Calculated properties

amorphous InGaZnO<sub>4</sub> with a surface OH density of 6.9 nm⁻², band of the bend of OH bonded to Ga and In (the 2nd highest in wavenumber of 4 such; one mode per cell) at the reacting site before the step O-H* + O-WF5* → (O)2WF4* + HF (earlier: WF6 binds at O-H and loses F as HF), 1.2 nm² cell by rev-vdW-DF2 (remark: such values missed their lab check in r2SCAN+rVV10; one small patch, and a learned potential made the glass) => harmonic wavenumber 1007 cm-1
SiO<sub>2</sub>(101) (α-cristobalite, 4.9 single silanols/nm²), band of the O-H stretch of weakly hydrogen-bonded OH bonded to Si (the lower in wavenumber of 2 such; one mode per cell) at the reacting site before the step Hf-O-H* + TiCl4 → Hf-O-TiCl3* + HCl (earlier: HfCl4 binds at O-H and loses Cl as HCl, then H2O replaces the grafted group's Cl with OH, releasing HCl (three times)), 1.6 nm² cell by r2SCAN+rVV10 (remark: such values missed their lab check in r2SCAN+rVV10) => harmonic wavenumber 3683 cm-1, harmonic wavenumber with D in place of H 2683 cm-1
3C-GaP, O-on-P substitution, charge -1, Cs symmetry, local vibrational mode: the only one by HSE06 at r2SCAN's lattice => harmonic wavenumber (64-site cell, one k-point) 545 cm-1
Mo(110) with no preadsorbed species, band of the symmetric C-H stretch of CH3 bonded to C (2 modes per cell) at the reacting site after the step AlMe2(OiPr) → AlMe(OiPr)* + Me*, 1.1 nm² cell by r2SCAN+rVV10 (remark: such values missed their lab check in r2SCAN+rVV10; the product may have lower forms) => harmonic wavenumber (intensity-weighted mean) 3006 cm-1, anharmonic wavenumber (Morse estimate) 2874 cm-1, harmonic wavenumber with D in place of H 2162 cm-1
α-Al<sub>2</sub>O<sub>3</sub>, C-on-Al substitution paired with a Cl-on-O substitution, charge +1, C1 symmetry, local vibrational mode: the 3rd highest of 3 by PBEsol at r2SCAN's lattice (remark: its lab check passed, but had no case like this; may lie within the host's longitudinal optical band) => harmonic wavenumber 888 cm-1
2H-WSe<sub>2</sub>, O-on-Se substitution paired with a P-on-Se substitution, 2H polytype, at the measured lattice, charge -1, C3v symmetry, local vibrational mode: the 3rd highest of 5 by r²SCAN => harmonic wavenumber 403 cm-1, harmonic wavenumber (¹⁸O in place of ¹⁶O at the defect's O) 401 cm-1
Ir(111) with no preadsorbed species, band of the antisymmetric deformation of CH3 bonded to O (2 modes per cell) at the reacting site before the step OMe* + H* → MeOH (earlier: MeOH dissociates at a bond to H), 1.0 nm² cell by GGA-PBEsol (remark: such values missed their lab check in r2SCAN+rVV10) => harmonic wavenumber (intensity-weighted mean) 1270 cm-1
NH<sub>2</sub>/NH-terminated β-Si<sub>3</sub>N<sub>4</sub>(0001) (6.0 NH<sub>2</sub> nm⁻², 6.0 NH nm⁻²), band of the rock of NH2 bonded to N (mixed with the bend of NH bonded to Mo and N; wag of NH2 bonded to two Si; one mode per cell) at the reacting site after the step N-MoF5* + N2H4 → N-MoF4(NHNH2)* + HF (earlier: MoF6 binds at N-H and loses F as HF; one surface proton had also moved), 1.5 nm² cell by rev-vdW-DF2 (remark: such values missed their lab check in r2SCAN+rVV10; the product may have lower forms) => harmonic wavenumber 1187 cm-1
otherwise H-passivated (110) surface of Si, band of the bend of SiH bonded to Ge and two Si (2 modes per cell) beside the reacting site before the step BH3(g) → BH2* + H* (at two bonded surface atoms (bare Ge and bare Ge)), 1.3 nm² cell by GGA-PBEsol => harmonic wavenumber (intensity-weighted mean) 583 cm-1
otherwise H-covered Ge(110), band of the bend of GeH bonded to three Ge (2 modes per cell) beside the reacting site before the step SiH2Cl2(g) → SiHCl2* + H* (at two bonded surface atoms (bare Ge and bare Ge)), 1.4 nm² cell by GGA-PBEsol => harmonic wavenumber (intensity-weighted mean) 546 cm-1
Ru(0001) with no preadsorbed species, band of the C-H stretch of CH3 bonded to N (the higher in wavenumber of 2 such; 2 modes per cell) at the reacting site before the step NMe2* → NMe* + CH3* (earlier: NMe2 is adsorbed alone), 1.0 nm² cell by rev-vdW-DF2 (remark: such values missed their lab check in r2SCAN+rVV10) => harmonic wavenumber (intensity-weighted mean) 2899 cm-1
HfO<sub>2</sub>(-111) (monoclinic, hydroxylated, terminal OH 2.3/nm², bridging OH 2.3/nm²), band of the antisymmetric Hf-O stretch of O bonded to three Hf and Mo (one mode per cell) at the reacting site after the step O-MoO2Cl* + H2O → O-MoO2(OH)* + HCl (earlier: MoO2Cl2 binds at O-H and loses Cl as HCl), 1.3 nm² cell by GGA-PBEsol (remark: such values missed their lab check in r2SCAN+rVV10; the product may have lower forms; less sure, as it couples to atoms that were held) => harmonic wavenumber 566 cm-1
hexagonal La2O3 in P-3m1, Al on La's site next to Ge on La's site, charge -1, C1 but nearly Cs symmetry, local vibrational mode: the highest of 4, mainly a stretch of O-Al by r²SCAN (remark: its lab check passed, but had no case like this) => harmonic wavenumber 718 cm-1, harmonic wavenumber (¹⁸O in place of ¹⁶O at an O 1.77 Å from the defect's Al) 699 cm-1
Rh(111) with no preadsorbed species, band of the C-C stretch of CH bonded to two C and Rh (mixed with the skeletal bend at Rh bonded to two C and 9 Rh; the 2nd highest in wavenumber of 3 such; one mode per cell) at the reacting site after the step RuCp2 → Ru(C5H5)* + C5H5*, 1.0 nm² cell by GGA-PBEsol (remark: such values missed their lab check in r2SCAN+rVV10; the product may have lower forms) => harmonic wavenumber 977 cm-1
AlN(10-10) fully covered with Al–NH<sub>2</sub> and N–H groups (one adsorbate per top-layer Al or N), band of the C-C stretch of CH3 bonded to C (mixed with the rock of CH3 bonded to C; the higher in wavenumber of 2 such; 2 modes per cell) at the reacting site after the step N-H* + Hf(NEtMe)4 → N-Hf(NEtMe)3* + HNEtMe, 0.9 nm² cell by rev-vdW-DF2 (remark: the product may have lower forms) => harmonic wavenumber (intensity-weighted mean) 1029 cm-1
cubic Y2O3 in Ia-3, interstitial O next to interstitial O, charge -2, C1 symmetry, local vibrational mode: the 2nd highest of 4 by HSE06 at r2SCAN's lattice (remark: its lab check passed, but had no case like this; may lie within the host's longitudinal optical band) => harmonic wavenumber 642 cm-1